First-principles data

Q: What does r²SCAN+rVV10 give for an SnS-type monolayer of SnSiSSe (Si and Se above, Sn and S below) (uniform polarization reversal at fixed lattice, s is the path length over all atoms) (remark: not checked against measurements)?
A: The ferroelectric displacement of the metal ions along armchair at s = 0.27 Å is 0.48 Å, the ferroelectric displacement of the metal ions along armchair at s = 0.55 Å is 0.29 Å, the ferroelectric displacement of the metal ions along armchair at s = 0.86 Å is 0.10 Å, the ferroelectric displacement of the metal ions along armchair at s = 1.07 Å is 0.04 Å, the ferroelectric displacement of the metal ions along armchair at s = 1.28 Å is 0.02 Å and the ferroelectric displacement of the metal ions along armchair at s = 1.62 Å is -0.19 Å.